Computed values

Crystal & Symmetry & Case & Theory & Remark & Result \\
\hline
amorphous SiO2 containing one OH for every six silicon atoms (simulated as Si36O75H6) & - & reaction Si-O + HBr → Si-Br + H-O of one molecule with one Si-O bond, single reaction site picked for a low TS: breaking bond 1.64 Å, first shell of attacked Si 4 O, first shell of leaving O 2 Si, angle at leaving atom 125° & transition-state theory on r2SCAN+rVV10 & not checked against measurements; the glass is a bond-switching model; the highest of 2 saddles; rough, as the saddle's unstable mode wasn't resolved; a higher saddle may lie on the way; no tunnelling or back reaction & log10(A/s⁻¹) at 25 °C (ZPE term included in A) 9.7; log10 of the reaction rate constant k in s⁻¹ at 400 °C, starting from the molecular precursor state beside the bond 2.0; base-10 logarithm of the per-bond reaction rate in s⁻¹ under equilibrium with the gas phase (p = 1 bar, T = 400 °C) -1.1; log10(A/s⁻¹) at 400 °C (ZPE term included in A) 10.4; log10 of the reaction rate constant k in s⁻¹ at 900 °C, starting from the molecular precursor state beside the bond 5.8; base-10 logarithm of the per-bond reaction rate in s⁻¹ under equilibrium with the gas phase (p = 1 bar, T = 900 °C) 1.4 \\
alpha-aluminum(III) oxide & R-3c, no. 167 & substitutional Ta impurity at the Al site (Ta_Al), M_tot = 3 μ_B at q = -1, M_tot = 2 μ_B at q = -2 & HISS & one vibration describes it poorly; such values missed their lab check & Huang–Rhys factor in charge state -1, starting from the geometry of charge state -2 50; ħΩ (charge -1, -1/-2 configuration coordinate) 45 meV; ħΩ (charge -2, -1/-2 configuration coordinate) 51 meV; photoluminescence linewidth at 0 K for recombination of a valence-band hole with the defect in charge state -2 0.60 eV \\
breakdown of Pt(CH2CHCH2)2 already adsorbed on platinum (111) into Pt(CH2CHCH2)* and CH2CHCH2* & - & - & harmonic transition-state theory on RPBE//rev-vdW-DF2 & - & log₁₀ of the forward rate constant kf (s⁻¹) at 200 °C 8.2; log₁₀ of the forward rate constant kf (s⁻¹) at 300 °C 9.2; log₁₀ of the forward rate constant kf (s⁻¹) at 400 °C 9.9; common logarithm of the rate constant of the back reaction in s⁻¹ per site, at 300 °C and unit coverages 6.4; log10 of the reactive sticking probability at 300 °C -0.1 \\
Aurivillius-phase strontium bismuth tantalum oxide & Cmc2_1, no. 36 & substitutional Cd impurity at the Sr site (Cd_Sr), each chemical potential set to the energy per atom of the pure element & HSE & not checked against measurements & ΔHf (EF = E_VBM + Eg/2) 4.96 eV; defect charge state q (EF at midgap) 0.00 e; formation energy E_f of the defect with charge 0 for a Fermi level at the top of the valence band 4.96 eV \\
O vacancy near the SiO2 interface on the polar faces of 4H-SiC (model 3) & - & 0.8 Å from interface 1 on the amorphous SiO2 side, Si-face (0001) 4H-SiC/SiO2 interface & HSE & one site in one model; shallow levels aren't counted & stable charge state across the 4H-SiC band gap 0.00 e \\
amorphous In-Ga mixed oxide with a molar In-to-Ga ratio of 2:1 & - & O atom (neighbours Ga at 1.84 Å (which has 4 O), In at 2.12 Å (6 O), In at 2.15 Å (5 O); 3.04 Å from the defect) at interstitial H (charge -1; as H on metal; nearest metals In at 1.7 Å, In at 2.7 Å, In at 2.9 Å, In at 3.3 Å and In at 3.4 Å) & r²SCAN & such values missed their lab check; a learned potential made the glass; usually not the lowest form at this charge; includes a lasting rearrangement of the glass & C_Q (e²qQ/h) of ¹⁷O 4.89 MHz; EFG tensor asymmetry 0.46 \\
polar o-Hf0.5Zr0.5O2 with 12.5% of the cations replaced by Ti & - & lattice-matched to the polar phase's (001) plane under -2% biaxial strain, own minimum-energy orientation, cation disorder from a single Hf14Zr14Ti4O64 SQS & HSE06 on r2SCAN+rVV10 geometries & not checked against measurements & total energy difference with respect to the Pca2_1 ferroelectric film -23.8 meV per formula unit \\
initially clean cubic TaN(100) with 5.2 nm⁻² of N replaced, each by 3 Cl & - & reaction N(surface) + 3 HCl(g) → 3 Cl(surface) + NH3(g), 0.77 nm² slab cell & RPBE//r2SCAN+rVV10 & not checked against measurements; a rebuilt layer, which a real surface needn't reach; r2SCAN+rVV10's magnetism here may be an artefact; the slab may be too thin; the starting surface has a lower form & mean ΔE_rxn from zero up to this coverage -2.40 eV; avg. reaction energy, initial coverage 2.6 nm⁻², final coverage as stated -1.63 eV \\
amorphous Ga-Zn mixed oxide with a molar Ga-to-Zn ratio of 5:1 & - & O atom (bonded to 3 Ga at 1.87 to 1.95 Å) (the lower in coupling of 2 such), quenched structure 4, no defects & r2SCAN with semicore states & such values missed their lab check; a learned potential made the glass & C_Q (e²qQ/h) of ¹⁷O 2.88 MHz \\
homogeneous gas reaction SiH2I2 + SiF2 → SiHF2SiHI2 (bond insertion) & - & - & PBE0-D3(BJ)//ωB97X-D3(BJ) & the same calculation in ωB97M-V missed its lab check on activation energies & ΔH‡(298 K) relative to separated reactants on the singlet surface 77.9 kJ/mol \\
O-enriched TiN(001)/monoclinic HfO2(010)/TiN(001) heterostructure (O excess of 7.5 nm⁻²) & - & Hf atom (bonded to 7 O at 2.01 to 2.30 Å; 3.1 Å from the defect's centre; 3.1 Å into the monoclinic HfO2(010) from the electrode's outer plane) at interstitial H (2.1 Å into the monoclinic HfO2(010) from the electrode's outer plane) in a stack & r2SCAN ΔSCF & atoms' shifts narrowly missed their lab check; one small model of the interface; the frozen core made Hf's shifts 21% too large in test molecules & Hf 4f core-level shift relative to the same atom in the defect-free structure 0.35 eV \\
amorphous HfO2 on an amorphous SiO2 substrate & - & O atom (bonded to 1 Si at 1.67 Å and 2 Hf at 2.03 to 2.25 Å; 2.9 Å from the defect's centre; 0.2 Å into the amorphous SiO2 from the interface) at an O vacancy with added F (charge +1; 1.2 Å into the amorphous HfO2 from the interface) in a stack & PBEsol ΔSCF on HSE06 geometries & atoms' shifts narrowly missed their lab check; one small model of the interface; includes a wider rearrangement of the stack; includes this model's interface dipole & O 1s chemical shift from the average binding energy in the bulk-like region of the amorphous HfO2 in the absence of the defect 1.29 eV; initial-state term of the O 1s XPS chemical shift, measured from the mean peak position within the amorphous HfO2 layer of the model without the defect 0.61 eV; core-hole screening part of the oxygen 1s XPS peak shift from the mean position inside the defect-free amorphous HfO2 layer 0.68 eV \\
(101) surface of α-cristobalite SiO2 with 4.9 Q³ silanols/nm² & - & band of the Si-O stretch of OH bonded to Si (mixed with the bend of OH bonded to Si; motion of the slab's own bonds; the lower in wavenumber of 2 such; 2 modes per cell) at the reacting site before the step O-MoOCl3* + H2O → O-MoOCl2(OH)* + HCl (earlier: MoOCl4 binds at O-H and loses Cl as HCl), 1.6 nm² per periodic cell & r2SCAN+rVV10 & such values missed their lab check in r2SCAN+rVV10; less sure, as it couples to atoms that were held & intensity-weighted ⟨ν̃_harm⟩ 888 cm⁻¹ \\
the aqueous cleavage of the Si-O bond of SiH2(SiH3)-OH (a cluster model of silicon) by F⁻ & - & 3 further explicit waters, etchant at 1 mol/L, associative path & PBE0-D3(BJ)/SMD//B3LYP-D4 & this method missed its lab check; rough, as its top isn't a saddle & log10 of the Eyring rate constant per bond (s⁻¹) at 25 °C and 1 M etchant -2.4 \\
gaseous MgI(OH) & - & name: hydroxoiodomagnesium & binary-encounter-Bethe (BEB) theory on G0W0 levels//ωB97X-D3(BJ) & not checked against measurements & electron ionization (EI) cross-section peak energy 58 eV \\
InN (0001) surface, 2×2, In adatoms, otherwise adsorbate-free & - & neutral Sn atom on In's site, in-plane supercell area 1.30 nm² & r2SCAN+rVV10 & this method missed its lab check; its electronic state is in doubt; the polar slab has an unscreened field & surface segregation energy from the fifth atomic layer to a threefold site (negative if favourable) 0.10 eV \\